Simulation summary

formula & space group & method & calculated min. direct gap [eV] \\
\hline
rhombohedral LiAl(BF4)F3 & R3 & HSE06 hybrid DFT & 9.11 \\
orthorhombic CeHf2O6 & Pca21 & HSE06 hybrid DFT & 3.58 \\
InGa3Se6 & P1 & r2SCAN meta-GGA & 1.30 \\
rhombohedral Cd(N3)2 (cadmium diazide) & R-3m & HSE06 hybrid DFT & 4.41 \\